rhombohedral Ba3GeS4O [R3m]
functional: WC
remark: doubtful: it includes the strain energy of another functional's geometry
energy of mixing from Ba3GeO5 and Ba3GeS5 in the P-43m structure: -9.038 meV/atom

Ba3GeS2O3 [R3m]
functional: r2SCAN+D3(BJ)
remark: doubtful: it includes the strain energy of another functional's geometry
energy of mixing from Ba3GeO5 and Ba3GeS5 in the P-43m structure: 28.14 meV/atom

orthorhombic Ba3GeS3O2 [Cmm2]
functional: PBEsol
remark: doubtful: the cell and its end members may not have kept one structure
energy of mixing from Ba3GeO5 and Ba3GeS5 in the P-43m structure: 8.846 meV/atom